First-principles data

With HSE06, we obtain for Ru at the Si position in Si2CN4 (silicon carbodiimide nitride) (Aea2) (chemical potentials referenced to the elemental phases) (remark: a hybrid suits this metal reservoir poorly; not checked against measurements) a formation energy for EF in the middle of the band gap of 5.86 eV, a preferred defect charge q with the electron chemical potential at mid-gap of -1 e, a defect formation energy ΔHD,q (q = +1, EF = EV) of 4.82 eV, a defect formation energy ΔHD,q (q = 0, EF = EV) of 6.05 eV, a defect formation energy ΔHD,q (q = -1, EF = EV) of 8.76 eV and a defect formation energy ΔHD,q (q = -2, EF = EV) of 13.13 eV.
Calculations on Na on Ti's site in rhombohedral BaTiO3 (R3m) (with the pure elements as reservoirs) with r²SCAN with HSE06 band edges (remark: not checked against measurements) yield a formation energy for EF in the middle of the band gap of 6.94 eV and a preferred defect charge q with the electron chemical potential at mid-gap of -3 e.
With r²SCAN with HSE06 band edges, we obtain for Sc at the Cd position in hawleyite (cadmium monosulfide) (chemical potentials referenced to the elemental phases) (remark: not checked against measurements) a formation energy for EF in the middle of the band gap of -3.17 eV and a preferred defect charge q with the electron chemical potential at mid-gap of 1 e.
Calculations on Ga on Al's site in InAl3P4 (P-43m) (an ordered alloy, with the pure elements as reservoirs) with rev-vdW-DF2 with HSE06 band edges (remark: not checked against measurements) yield a formation energy for EF in the middle of the band gap of 0.53 eV and a preferred defect charge q with the electron chemical potential at mid-gap of 0.00 e.
Calculations on Rh at the In position in InAl3As4 (P-43m) (ordered alloy, chemical potentials referenced to the elemental phases) with HSE06 (remark: a hybrid suits this metal reservoir poorly; not checked against measurements) yield a formation energy for EF in the middle of the band gap of 1.54 eV, a preferred defect charge q with the electron chemical potential at mid-gap of -1 e, a defect formation energy ΔHD,q (q = +2, EF = EV) of 1.04 eV, a defect formation energy ΔHD,q (q = +1, EF = EV) of 1.10 eV, a defect formation energy ΔHD,q (q = 0, EF = EV) of 1.71 eV and a defect formation energy ΔHD,q (q = -1, EF = EV) of 2.61 eV.
With HSE06, we obtain for Si on S's site in Zn4SeS3 (P-43m) (an ordered alloy, with the pure elements as reservoirs) (remark: not checked against measurements) a formation energy for EF in the middle of the band gap of 4.77 eV, a preferred defect charge q with the electron chemical potential at mid-gap of 0.00 e, a defect formation energy ΔHD,q (q = +4, EF = EV) of 2.01 eV, a defect formation energy ΔHD,q (q = +2, EF = EV) of 3.20 eV, a defect formation energy ΔHD,q (q = 0, EF = EV) of 4.77 eV and a defect formation energy ΔHD,q (q = -1, EF = EV) of 6.52 eV.